Computed values

According to r2SCAN meta-GGA, Ti4Co5Ni (space group No. 123) (remark: doubtful) has a formation energy from the elements of -0.32 eV per atom.
According to DFT (PBEsol), RuCo3PtSi10 (space group Imm2) has a formation energy from the elements of -0.52 eV per atom.
According to DFT (PBEsol), BaCaZr2O6 (space group Amm2) has a formation energy from the elements of -3.35 eV per atom.
At the TPSS level, Sr2HfRuO6 (space group No. 12) (remark: doubtful: it includes the strain energy of another functional's geometry) shows a formation energy from the elements of -2.65 eV per atom.
According to TPSS, an ultrathin sheet of CdInAlSe4 (remark: doubtful: it includes the strain energy of another functional's geometry) has a formation energy from the elements of -0.64 eV per atom.
According to revPBE, VNi4Si10 (space group No. 166) has a formation energy from the elements of -0.23 eV per atom.
At the PET-OMat-S (machine-learned potential) level, Hg4As2S (space group No. 123) shows a formation energy from the elements of 0.20 eV per atom.
According to PET-OMat-S (machine-learned potential), Ti2NbCu3 (space group P3m1) has a formation energy from the elements of 0.14 eV per atom.
At the MACE-MPA-0 (machine-learned potential) level, ordered In0.75Ga0.25P (space group No. 65) shows a formation energy from the elements of 0.00 eV per atom.
According to DFT (PBE), ordered Hf0.5Zr0.5W2 (space group No. 216) has a formation energy from the elements of -0.16 eV per atom.
According to SevenNet-l3i5 (machine-learned potential), ordered In0.75Al0.25P0.5As0.5 (space group No. 160) has a formation energy from the elements of -0.29 eV per atom.
At the DFT (PBEsol) level, BaSc2ZrO6 (space group P4/mmm) shows a formation energy from the elements of -2.98 eV per atom.
According to r2SCAN meta-GGA, Nb2TiVO8 (space group No. 35) has a formation energy from the elements of -2.95 eV per atom.
According to DFT (PBE), ordered Ge1.5Si1.5C (space group No. 160) has a formation energy from the elements of 0.45 eV per atom.
At the r2SCAN meta-GGA level, Sn2Si2SO7 (space group Cm) shows a formation energy from the elements of -1.96 eV per atom.
At the DFT (PBEsol) level, ordered ZrRuAs0.5P0.5 (space group No. 174) shows a formation energy from the elements of -1.04 eV per atom.